Calculated properties

compound	system	method	remark	result
α-cristobalite SiO2(101) with 4.9 single silanols per nm²	reaction O-H* + WCl6 → O-WCl5* + HCl (first ligand exchange), 1.63 nm² cell	r2SCAN+rVV10	not checked against measurements	adsorption energy E_ads of the reactant (negative = exothermic) -0.53 eV; overall reaction energy ΔE (isolated reactants → isolated products) -0.64 eV; energy of the adsorbed products relative to the separated reactants, prior to desorption -0.87 eV; E_des of the gas-phase product 0.24 eV
(2×1)-reconstructed Si(100) surface with each dimer atom capped by a single Br	etch step (*Si)2(*SiBr)SiBr + Cl2(g) → (*Si)2SiBrCl + *SiBrCl (Cl2 breaking the Si-Si dimer bond), 1.18 nm² supercell	HSE06-D3(BJ)//r2SCAN+rVV10	not checked against measurements	adsorption energy E_ads before reaction (negative = exothermic) -0.21 eV; reaction energy from separated reactants to product -0.94 eV
(111) face of germanium capped with hydrogen atoms	reaction GeCl2(g) + H* → GeHCl2* (insertion in a surface bond) at a surface Ge atom, surface cell area 1.25 nm²	HSE06-D3(BJ)//r2SCAN+rVV10 with a CCSD(T) cluster correction	not checked against measurements	E_ads before reaction (negative = bound) -0.49 eV; reaction energy relative to the separated reactants -1.21 eV